First-principles data

PbCd6S7 (R3m) was studied in HSE06 hybrid DFT, where its enthalpy of formation equals -0.68 eV per atom. Pt5Au (Cmmm, orthorhombic) was studied in r2SCAN meta-GGA, where its enthalpy of formation equals 0.04 eV per atom. Within r²SCAN+D3(BJ), As2SSe2 (C2/m, monoclinic) is found to have an enthalpy of formation of -0.13 eV per atom. Ti4NiAg (P4/mmm, tetragonal) was studied in PET-OMat-S (machine-learned potential), where its enthalpy of formation equals -0.19 eV per atom.